DFT results

At the LAK on r²SCAN geometries level, V-doped β-Ga₂O₃ (C2/m, 4.17% of Ga sites substituted, 1.6×10²¹ cm⁻³) (dopants: neutral and periodic, site neighbors: 6 O, lattice: undoped r2SCAN, site symmetry: m, SOC: off) (remark: not checked against measurements) shows a mean energy of the second-lowest minority-spin V d level in the conduction band relative to the VBM of 6.15 eV, a lower edge of the second-lowest minority-spin V d band in the conduction band relative to the VBM of 5.53 eV, an upper edge of the second-lowest minority-spin V d level in the conduction band relative to the VBM of 7.49 eV, an occupied fraction of the second-lowest minority-spin V d-like level in the CB of 0.0 % and a V share of the second-lowest minority-spin V d level in the conduction band of 59 %.